Simulation summary

magnesium nickel oxide (Mg3NiO4) (Pm-3m), ε_[110] = -1.5%, uniaxial / r²SCAN+rVV10 / atomic volume: 9.0 Å3/atom
ordered Ti0.5Hf0.5Ir (P4/mmm) / DFT-PBEsol / bulk resistivity × MFP, directional mean: 9.770 10⁻¹⁶ Ω m² / ρλ figure of merit for basal-plane transport: 11.00 10⁻¹⁶ Ω m² / product of resistivity and electron mean free path along the c direction: 7.981 10⁻¹⁶ Ω m² / polycrystalline Poisson's ratio ν (Hill average): 0.339 / aggregate compressional wave velocity V_P: 4.665 km s⁻¹ / shear sound speed (polycrystalline): 2.301 km s⁻¹
Fr2CuAgO4 (Amm2), +2% uniaxial strain along [100] / hybrid DFT (HSE06) / atomic volume: 24.8 Å3/atom
ZnAsS3 (C2/m) / rVV10 / theoretical band gap: 1.12 eV
antifluorite Na2Se (Fm-3m) / PET-OMAD-S (machine-learned potential) / polycrystalline Poisson's ratio ν (Hill average): 0.252 / aggregate compressional wave velocity V_P: 3.963 km s⁻¹ / shear sound speed (polycrystalline): 2.282 km s⁻¹ / Debye characteristic temperature from elastic data: 254.7 K
AgInGeO4 (I-4) / AM05 (remark: doubtful) / orientationally averaged effective hole mass (harmonic average): 3.287 m_0
S2 Se1 Te2 Zn5 (R3m), ε_[1-100] = +1%, uniaxial / DFT-PBEsol / atomic volume: 23.3 Å3/atom
L12 NbCo3 (Pm-3m) / hybrid DFT (HSE06) / atomic volume: 11.5 Å3/atom
titanium tungsten aluminum carbide (Ti3W3Al2C4) (P-3m1) / r²SCAN+SOC / atomic volume: 12.5 Å3/atom
barium oxide (BaO) (F-43m) / DFT (LDA) / formation enthalpy: -2.81 eV atom⁻¹; vs observed: BaO (NaCl type, Fm-3m): formation enthalpy -553.5 kJ/mol (298 K)
Mg-Ru-Ir-Sn compound MgRuIrSn (F-43m) / DFT (r2SCAN) / lattice parameter along the a axis: 6.288 Å / theoretical density: 11.66 g/cm3 / average nearest-neighbor distance: 2.723 Å
NaRuF6 (P312) / RPA@r²SCAN / formation enthalpy: -2.04 eV atom⁻¹
Mg1 O1 S5 V2 (Cm) / DFT-PBEsol (remark: doubtful: the cell and its end members may not have kept one structure) / energy relative to the composition-weighted average of MgV2O6 and MgV2S6 in their C2/m forms: 42.23 meV atom⁻¹
barium strontium calcium oxide (BaSrCa2O4) (P4/mmm) / DFT-PBEsol / atomic volume: 16.5 Å3/atom
La-Mg-Ga compound La4Mg3Ga (R-3m) / DFT-PBEsol / average DOS within approximately ±0.2 eV of the Fermi level: 1.002 states/eV per atom
As1 Mo1 Sb1 (Cmc2_1) / PET-MAD-S 1.6 (machine-learned potential) (remark: without LO-TO splitting) / highest phonon wavenumber at q = 0 (without LO–TO splitting): 262 1/cm